Calculated properties

We ran DFT (r2SCAN) on cubic NiIr3 in Pm-3m (remark: doubtful) and found that its DOS within ~0.2 eV of EF is 0.886 states/eV per atom.

We ran DFT (r2SCAN) on orthorhombic Sn5Ge4Si in Imm2 (at 2 gigapascals) and found that its DOS within ~0.2 eV of EF is 0.042 states/eV per atom.

We ran DFT (LDA) on tetragonal TiCoPtAl in I-4m2 (remark: doubtful: the average over energy may be far from the value at the Fermi level itself, and can even change the other way) and found that its DOS within ~0.2 eV of EF is 0.548 states/eV per atom.

We ran hybrid DFT (HSE06) on rhombohedral SrAu2Cd in R-3m and found that its DOS within ~0.2 eV of EF is 0.379 states/eV per atom and its Fermi velocity averaged over the Fermi surface is 9.409 10⁵ m/s.

We ran EV93 on alpha-tungsten diphosphide (shear strain of +3.6% between the [100] and [010] directions) and found that its DOS within ~0.2 eV of EF is 0.292 states/eV per atom.

When tetragonal MgScSn2 in P4/mmm is calculated with r2SCAN+D3(BJ)-ATM, the DOS within ~0.2 eV of EF is 0.510 states/eV per atom.

When tetragonal GdPt5Al2 in I4/mmm is calculated with HSEsol, the DOS within ~0.2 eV of EF is 0.174 states/eV per atom, the degree of spin polarisation around EF is -5.77 % and the highest spin magnetic moment among all atomic sites is 7.050 μ_B.

When tetragonal Ta2Ru in I4/mmm is calculated with WC+SOC, the DOS within ~0.2 eV of EF is 0.928 states/eV per atom and the Fermi velocity averaged over the Fermi surface is 3.664 10⁵ m/s.